Calculated properties

Formula & Symmetry & Case & Theory & Remark & Result \\
\hline
monoclinic Mn15CdO4F24 & Cm, #8 & - & r2SCAN+U & - & formation enthalpy -2.74 eV/atom \\
monoclinic copper gallium aluminum oxide (Cu2GaAlO4) & P2/m, #10 & - & r2SCAN+rVV10 & - & modulus of rigidity 77 GPa; E-modulus 202 GPa \\
Ba2MgMoO6 & Fm-3m & ion: H, by: interstitial, directions: 1 & r2SCAN (on a learned potential's structures, which DFT didn't relax again where its forces were small, with any size correction from that potential's own relaxations) & - & diffusion barrier of interstitial hydrogen along the most favourable path 0.739 eV \\
zincblende CdS & - & Na interstitial & a hydrogen-like model (on r2SCAN's band mass) & a hydrogen-like estimate & donor level below the CBM 0.03 eV; trap depth of the deepest defect level, relative to the nearest band edge 0.03 eV \\
orthorhombic MnEuO3 & - & - & DFT (r2SCAN) & - & modulus of rigidity 83 GPa; E-modulus 216 GPa \\
orthorhombic tungsten rhenium boride (WReB) & Fmmm, #69 & (100)-oriented surface & DFT (r2SCAN) & - & surface energy 3.13 J m⁻² \\
orthorhombic Cd3AsO7B & Pna21, #33 & - & DD-r2SCANH with spin-orbit coupling & - & theoretical energy band gap 4.77 eV \\
(211)-oriented orthorhombic Y-Co-Ni compound YCoNi surface & Imma, #74 & - & DFT (r2SCAN) & - & surface energy 1.57 J m⁻² \\
cubic magnesium palladium antimonide (MgPd6Sb) & Fm-3m, #225 & - & DFT (r2SCAN) & - & mean atomic volume 15.7 Å³ per atom \\
tetragonal strontium gallium oxide (Sr3Ga2O6) & I4/mmm, #139 & - & r2SCAN+rVV10 & - & volumetric mass density 5.59 g/cc; energy above the lowest-energy combination of other phases 3 meV per atom; cohesive energy 5.35 eV/atom \\
rhombohedral silver gold sulfide (Ag3AuS2) & R-3m, #166 & - & DD-r2SCANH with spin-orbit coupling & - & theoretical energy band gap 3.08 eV \\
orthorhombic strontium lanthanum tantalum oxide (Sr2LaTa3O11) & Immm, #71 & - & the study of doping limits (r2SCAN, against HSE06's band edges) & - & n-type doping limit (E_CBM − E_F) 0.70 eV \\
Nb15C8As & Cm & dilute As solute & DFT (r2SCAN) & with the As on C & dopant heat of solution ΔH_sol 1.33 eV; E_sol(dopant) at the solubility limit 3.25 eV; solute misfit volume ΔV 12.3 Å^3; binding energy E_bind between a dopant atom and a vacancy 0.31 eV \\
tetragonal BeAg2SiS4 & I-4, #82 & neutral missing S atom & HSE06+D3 & - & net magnetic moment of the vacancy supercell relative to the pristine supercell 0.00 μB \\
(100)-oriented cubic Ce-Ni-Pb compound CeNiPb surface & F-43m, #216 & treated as non-magnetic & DFT (r2SCAN) & - & surface energy 1.10 J m⁻² \\
monoclinic SbN8S16As7F48 & C2/m, #12 & - & rev-vdW-DF2 & - & volumetric mass density 2.82 g/cc; energy above the lowest-energy combination of other phases 66 meV per atom \\
(211)-oriented CsCl-type CdGd surface & Pm-3m, #221 & - & DFT (r2SCAN) & - & surface energy 1.06 J m⁻² \\
tetragonal thallium thorium nitride (TlThN) & P4/nmm, #129 & (103)-oriented surface & DFT (r2SCAN) & - & surface energy 0.87 J m⁻² \\
(211)-oriented L12 Zn3Nb surface & Pm-3m, #221 & - & r2SCAN+rVV10 & - & surface energy 2.43 J m⁻² \\
Ba5Pd2 & C2/c & (310) surface & DFT (r2SCAN) & - & surface energy 0.39 J m⁻² \\
monoclinic lanthanum copper selenide (LaCuSe2) & P21/c, #14 & - & HSE06 with spin-orbit coupling where it matters, at 300 K & - & HSE06 hole DOS mass 0.47 m_e \\
orthorhombic Ba-Mg-Sn compound BaMgSn2 & Pnma, #62 & - & DFT (r2SCAN) & - & modulus of rigidity 23 GPa; E-modulus 56 GPa \\
triclinic barium tin ruthenium oxide (Ba4Sn11RuO16) & P1, #1 & - & DFT (r2SCAN) & - & magnetic moment 0.00 μ_B/atom \\
orthorhombic lead aluminum sulfide (PbAl2S4) & Cccm, #66 & - & DFT (r2SCAN) & - & modulus of rigidity 23 GPa; E-modulus 58 GPa \\